Computed values

We ran r2SCAN meta-GGA on Zn(Cu) in Cu₆SnWSe₈ (I4̄m2, #119) (1 in 12) (remark: doubtful: the moment doesn't fit the electron count, so bands are partly filled on this k-mesh) and found that its total spin moment m_s of the cell is 0.889 Bohr magnetons and its maximum local spin moment is 0.495 Bohr magnetons.

We ran r2SCAN meta-GGA on Al(Si) (site 2 of 2) in Mg₃Y₂Si₃N₈ (Pm, #6) (1 in 6) and found that its total spin moment m_s of the cell is 1 Bohr magnetons and its maximum local spin moment is 0.298 Bohr magnetons.

We ran r2SCAN+rVV10 on Va(Mg)⁰ in RbMgBi (P4/nmm, #129) (24-atom cell) (remark: doubtful) and found that its total spin moment m_s of the cell is 0.222 Bohr magnetons and its maximum local spin moment is 0.031 Bohr magnetons.

We ran r2SCAN meta-GGA on Au(Cd) (next to 3 O) in Cd₃O₂S (Cc, #9) (1 in 18) and found that its total spin moment m_s of the cell is 1 Bohr magnetons and its maximum local spin moment is 0.290 Bohr magnetons.

When P(S) (site 3 of 3) in In₇GaSe₅S₃ (P3m1, #156) (1 in 12) is calculated with rVV10, the total spin moment m_s of the cell is 0.924 Bohr magnetons and the maximum local spin moment is 0.204 Bohr magnetons.

When Va(Pb)⁰ (site 4 of 4) in Pb₈SSe₇ (Pmmm, #47) (32-atom cell) is calculated with OFR2 (remark: doubtful: the moment doesn't fit the electron count, so bands are partly filled on this k-mesh), the total spin moment m_s of the cell is 0.664 Bohr magnetons and the maximum local spin moment is 0.055 Bohr magnetons.

We ran AM05 on Inᵢ⁰ in Ir₃In₇ (Im3̄m, #229) (40-atom cell) (remark: doubtful) and found that its total spin moment m_s of the cell is 0.348 Bohr magnetons and its maximum local spin moment is 0.042 Bohr magnetons.

When Cl substituting for Te in stannite Cu2CdSiTe4 (I-42m) (1 in 16) is calculated with r2SCAN+D3(BJ), the total spin moment m_s of the cell is 1 Bohr magnetons and the maximum local spin moment is 0.298 Bohr magnetons.

When Ru(W) (4-fold site) in La₂W₃O₁₂ (C2/c, #15) (1 in 6) is calculated with TM, the total spin moment m_s of the cell is 2 Bohr magnetons and the maximum local spin moment is 1.058 Bohr magnetons.

We ran WC on Sc(Hf)⁰ (8-fold site) in ScHf₂NbO₈ (I4̄, #82) (24-atom cell) (remark: doubtful: the moment doesn't fit the electron count, so bands are partly filled on this k-mesh) and found that its total spin moment m_s of the cell is 0.897 Bohr magnetons and its maximum local spin moment is 0.054 Bohr magnetons.

When Va(P)⁰ in ThFe₄P₁₂ (Im3̄, #204) (34-atom cell) is calculated with r2SCAN meta-GGA, the total spin moment m_s of the cell is 1 Bohr magnetons and the maximum local spin moment is 0.302 Bohr magnetons.

We ran r2SCAN meta-GGA on Cr(Sn) in Ba₃Sn₂O₇ (I4/mmm, #139) (1 in 4) and found that its total spin moment m_s of the cell is 2 Bohr magnetons and its maximum local spin moment is 1.770 Bohr magnetons.

When Hf(Sc) (next to 5 Br and 1 Co) in Sc₇CoBr₁₂ (R3̄, #148) (14.3% Hf) is calculated with PBEsol+U, the total spin moment m_s of the cell is 1.001 Bohr magnetons and the maximum local spin moment is 0.728 Bohr magnetons.

When Va(Pt)⁰ in RbKPtTe₂ (Imm2, #44) (40-atom cell) is calculated with v2-sregTM, the total spin moment m_s of the cell is 1.95 Bohr magnetons and the maximum local spin moment is 0.217 Bohr magnetons.

When Mg substituting for Al in InGaAl2N4 (I-42m) (1 in 8) is calculated with DFT (PBEsol) (remark: doubtful), the total spin moment m_s of the cell is 0.261 Bohr magnetons and the maximum local spin moment is 0.036 Bohr magnetons.

We ran r2SCAN meta-GGA on Al(Ge) in NaGaGeS₄ (I4̄, #82) (1 in 4) and found that its total spin moment m_s of the cell is 0.974 Bohr magnetons and its maximum local spin moment is 0.114 Bohr magnetons.

When Cuᵢ⁰ in NaSrRhF₆ (P312, #149) (27-atom cell) is calculated with vdW-DF-C09, the total spin moment m_s of the cell is 1 Bohr magnetons and the maximum local spin moment is 0.514 Bohr magnetons.

When Va(O)⁰ (next to 1 Nb and 1 W) in VNbW₂O₁₀ (P4mm, #99) (28-atom cell) is calculated with optPBE-vdW, the total spin moment m_s of the cell is 2.001 Bohr magnetons and the maximum local spin moment is 0.811 Bohr magnetons.

We ran DFT (PBEsol) on Va(O)⁰ (site 1 of 5) in Ca₂VMnO₇ (Cm, #8) (33-atom cell) and found that its total spin moment m_s of the cell is 8 Bohr magnetons and its maximum local spin moment is 2.158 Bohr magnetons.

When Hᵢ⁰ in LiCa₄B₃N₆ (Im3̄m, #229) (28-atom cell) is calculated with WC, the total spin moment m_s of the cell is 0.985 Bohr magnetons and the maximum local spin moment is 0.268 Bohr magnetons.

When Re(Nb) in monoclinic wolframite ScNbO₄ (12.5% Re) is calculated with r2SCAN meta-GGA, the total spin moment m_s of the cell is 2 Bohr magnetons and the maximum local spin moment is 1.024 Bohr magnetons.

We ran MS-PBEl on Se(Br) in a sheet of Sc₂O₂ClBr (1 in 4) and found that its total spin moment m_s of the cell is 1 Bohr magnetons and its maximum local spin moment is 0.517 Bohr magnetons.

When Co(S) (site 2 of 2) in S (P3₂, #145) (1 in 27) is calculated with r2SCAN+rVV10, the total spin moment m_s of the cell is 3 Bohr magnetons and the maximum local spin moment is 2.204 Bohr magnetons.

We ran TM on Pb(Sn) in Ag₂FeSnSe₄ (Pmn2₁, #31) (1 in 4) and found that its total spin moment m_s of the cell is 0.071 Bohr magnetons and its maximum local spin moment is 3.285 Bohr magnetons.

We ran r2SCAN+D3(BJ)-ATM on Lu substituting for Ti in Ba2TiO4 (P21/c) (1 in 4) and found that its total spin moment m_s of the cell is 1 Bohr magnetons and its maximum local spin moment is 0.523 Bohr magnetons.

We ran rVV10 on Cl(N)⁰ in VNCl₄ (P1̄, #2) (36-atom cell) and found that its total spin moment m_s of the cell is 2 Bohr magnetons and its maximum local spin moment is 1.610 Bohr magnetons.

We ran DFT-LDA on Cr(Nb) (site 1 of 2) in NbS₃-I (1 in 8) and found that its total spin moment m_s of the cell is 3 Bohr magnetons and its maximum local spin moment is 2.825 Bohr magnetons.

When Gd(Lu) in fergusonite LuNbO₄ (C2/c, #15) (1 in 4) is calculated with MS-B86bl, the total spin moment m_s of the cell is 7 Bohr magnetons and the maximum local spin moment is 6.811 Bohr magnetons.

We ran rev-vdW-DF2 on Br(O) (2-fold site) in YC₃O₆H₃ (R3m, #160) (1 in 12) and found that its total spin moment m_s of the cell is 1 Bohr magnetons and its maximum local spin moment is 0.340 Bohr magnetons.

When Se(Br) (site 2 of 3) in CuFeBr₃I (P1, #1) (1 in 12) is calculated with r2SCAN meta-GGA (remark: doubtful), the total spin moment m_s of the cell is 1 Bohr magnetons.

We ran HSE06 hybrid DFT on Mn(Ti) in D022 TiAl₃ (1 in 9) (remark: doubtful) and found that its total spin moment m_s of the cell is 4.041 Bohr magnetons.

When Hᵢ⁰ in beta1-K₂UF₆ (27-atom cell) is calculated with PBEsol+SOC (remark: doubtful: the moment doesn't fit the electron count, so bands are partly filled on this k-mesh), the total spin moment m_s of the cell is 5.758 Bohr magnetons, the maximum local spin moment is 1.887 Bohr magnetons and the largest orbital moment magnitude on any atom is 3.320 Bohr magnetons.